We ran TPSS on InGa3P4 (Pm-3m) (remark: doubtful: it includes the strain energy of another functional's geometry) and found that its energy of mixing from InP and GaP in the Fm-3m structure is 42.67 meV/atom.